We ran DFT-LDA on Sn2CuSbCl8 (P4mm) and found that its electron effective mass is 1.82 m₀.
When Cu2CsBr3 (Cmcm) is calculated with GGA-PBE, the electron effective mass is 0.35 m₀.
When a two-dimensional crystal of AlInCdSe4 (with the lattice vectors of CdInAlS4) is calculated with PBE+D3(BJ), the electron effective mass is 0.16 m₀.
We ran GGA-PBE on cubic sodium tantalate (remark: doubtful) and found that its electron effective mass is 0.42 m₀.
We ran RPBE on Ti2Ag5F13 (C2/m) (biaxial ε∥ = +0.5%, (001) plane) (remark: doubtful) and found that its electron effective mass is 3.02 m₀.
When 6H-SiC (P63mc) is calculated with GGA-PBEsol, the electron effective mass is 0.50 m₀. When it is measured, the electron mass is 0.61 m_e (6H).
We ran GGA-PBEsol on ZnCdMg2S4 (R-3m) and found that its electron effective mass is 0.28 m₀.
When ScCs3Cl6 (Fm-3m) (with the lattice vectors of Rb3ScCl6) is calculated with SCAN (remark: doubtful), the electron effective mass is 1.71 m₀.
We ran mBJ on BiCsO2 (R-3m) and found that its electron effective mass is 0.41 m₀.
We ran r²SCAN on ZnCdSSe (P3m1) (biaxial ε∥ = +1.5%, (11-20) plane) and found that its electron effective mass is 0.14 m₀.
We ran GGA-PBE on Si2GeN4 (P21/m) (uniaxial ε_[100] = +2%, ε⊥ = 0) and found that its electron effective mass is 0.52 m₀.
When GaAl4P5 (Imm2) (-1% uniaxial strain along [010]) is calculated with DFT-LDA (remark: doubtful), the electron effective mass is 0.32 m₀.
When Pb2ZrTiO6 (P4/mmm) is calculated with GGA-PBEsol (remark: doubtful), the electron effective mass is 0.75 m₀.
We ran GLLB-SC on TiHfSr2O6 (I4/m) (biaxial ε∥ = +3.6%, (001) plane) and found that its electron effective mass is 1.03 m₀.
We ran DFT-LDA on GaIn3Se4 (P3m1) (+0.5% [0001] uniaxial strain) (remark: doubtful: the gap is so narrow that the bands may be inverted) and found that its electron effective mass is 0.06 m₀.
When Sr2OF2 (Cmmm) is calculated with GGA-PBE, the electron effective mass is 0.55 m₀.
When Sn2PbSiO8 (C2) is calculated with GGA-PBE, the electron effective mass is 0.30 m₀.
We ran PBE+D3(BJ) on Sn4S5Se3 (P3m1) ((0001) biaxial strain, ε∥ = +2.4%, ε⊥ = 0) and found that its electron effective mass is 0.36 m₀.
We ran r²SCAN on a sheet of PbBi2Se4 (+3% uniaxial strain in its plane, at right angles to a shortest lattice vector, other dimensions held) and found that its electron effective mass is 0.13 m₀.
We ran GGA-PBE on TiZrCa2O6 (P4/mmm) (remark: doubtful) and found that its electron effective mass is 0.69 m₀.
We ran GGA-PBE on ZrHfGeSiO8 (I-4) (+0.75% [100] uniaxial strain) (remark: doubtful) and found that its electron effective mass is 1.56 m₀.
We ran BLYP+D3 on Mg2PbSeTe2 (Imm2) (+1% [010] uniaxial strain) (remark: doubtful) and found that its electron effective mass is 0.35 m₀.
When Zn3MgS2Se2 (P3m1) (at 8 gigapascals) is calculated with WC, the electron effective mass is 0.17 m₀.
We ran GGA-PBE on ZnMgSe2 (R-3m) (uniaxial ε_[0001] = +2%, ε⊥ = 0) (remark: doubtful: the gap is so narrow that the bands may be inverted) and found that its electron effective mass is 0.21 m₀.
When AlGaMg3O6 (R3m) (+0.5% [0001] uniaxial strain) is calculated with r2SCAN+rVV10, the electron effective mass is 0.36 m₀.
We ran GGA-PBE on BaLiB3S6 (Cc) (biaxial ε∥ = +1%, (001) plane) (remark: doubtful) and found that its electron effective mass is 1.57 m₀.
We ran GGA-PBEsol on ScCsSeTe (Fmmm) and found that its electron effective mass is 0.85 m₀.
We ran optB88-vdW on aluminum niobate (AlNbO4) (P-4m2) (at 4 gigapascals) (remark: doubtful) and found that its electron effective mass is 0.74 m₀.
We ran r2SCAN+rVV10 on Al2NP (P-6m2) and found that its electron effective mass is 0.18 m₀.
We ran revPBE on TiSiC2 (P3m1) and found that its electron effective mass is 0.93 m₀.
We ran AM05 on Zn4MgO5 (Cm) (biaxial ε∥ = -1%, (100) plane) and found that its electron effective mass is 0.19 m₀.
When AlGa2ScO6 (R3) is calculated with GGA-PBEsol, the electron effective mass is 0.36 m₀.